Computed values

According to B2GP-PLYP-D3(BJ)//ωB97X-D3(BJ), gaseous CoF(iPr-amd)⁺ (quintet, cation of: (N,N'-diisopropylacetamidinato)fluorocobalt) (remark: the triplet is spin-contaminated, so the true gap may differ much; a ground state's spin is unsure) has an electronic energy of the triplet relative to the quintet of 0.06 eV.
At the PBE0-D3(BJ)//ωB97X-D3(BJ) level, gaseous Fe(iPr-amd)2 (name: bis(N,N'-diisopropylacetamidinato)iron) shows an electronic energy of the triplet relative to the quintet of 0.62 eV.